Simulation summary

formula  case  method  remark  maximum Gibbs energy rise from the reactants or any minimum to a later transition state at 25 °C [kJ/mol]  log10 of the pseudo-first-order Eyring rate constant per bond in s⁻¹ at 25 °C and 1 mol/L preassociated etchant
Si–Ge bond-breaking reaction in the etching of SiGe by aqueous HF2⁻ with NH4⁺, modeled by the SiH2(OH)-GeH3 cluster  1 M pre-complexed etchant, +3 explicit H2O, associative route  LC-ωPBE-D3(BJ)/SMD//B3LYP-D4  this method missed its lab check; ωB97M-V's barriers for Ge and SiGe are far above those from measured etch rates  70.0  0.5